* ZrS3 (#11): r²SCAN+rVV10 crystal density 3.72 g cm⁻³, decomposition energy (negative if stable) -92 meV per atom, atomisation energy per atom 5.24 eV per atom [measured: density = 3.66 g/cm³ (monoclinic, 298 K)]
* ThPt3B (#99): isotropic Eliashberg theory in PBEsol superconducting Tc within the isotropic approximation to Eliashberg theory 0.5 K